LaCuZnP$_2$ in P3m1
functional: r2SCAN
density: 5.66 g/cm³
energy above competing phases: -32 meV/atom
cohesive energy: 4.13 eV/atom

TiNb2C3 in P-3m1, spin-orbit: if heavy
functional: isotropic Eliashberg theory in r²SCAN
superconducting temperature by isotropic Eliashberg theory in r2SCAN, with any correction for spin-orbit coupling: 9.3 K

ScZr$_3$N$_4$ in Pm$\bar{3}$m
functional: r2SCAN
resistivity at 300 K of a square wire 8 nm wide in r2SCAN: 20.2 μΩ cm

Ta$_2$V$_3$Ge in P6$_3$/mmc
functional: r²SCAN with the coupling to phonons
Sommerfeld coefficient γ in r2SCAN: 29.06 mJ/(mol K²)